First-principles data

NbTaSi$_2$N$_6$ in C2/c by DFT (r2SCAN) => heat of formation -1.14 eV atom⁻¹
intermetallic Cu$_3$In in Pm$\bar{3}$m by DFT (r2SCAN) => heat of formation 0.02 eV atom⁻¹
zirconium oxide (Zr$_3$O$_7$) in P2$_1$/c by r2SCAN+rVV10 => heat of formation -3.36 eV atom⁻¹
iron rhodium silicide (Fe$_5$Rh$_8$Si$_3$) in Pm$\bar{3}$m by DFT (r2SCAN) => heat of formation -0.46 eV atom⁻¹
InGe$_3$N$_3$ in R$\bar{3}$ by DFT (r2SCAN) => heat of formation 0.06 eV atom⁻¹
strontium titanium vanadium nitride (Sr$_2$TiVN$_4$) in P4/nmm by DFT (r2SCAN) => heat of formation -1.43 eV atom⁻¹
NiCo$_2$Na$_3$GeAs$_2$ in Pmmn, ISPIN = 1 by DFT (r2SCAN) => heat of formation -0.27 eV atom⁻¹
Sb$_5$B$_{22}$N$_{22}$H$_2$Br$_7$F$_2$ in P1 by r2SCAN+rVV10 => heat of formation -1.24 eV atom⁻¹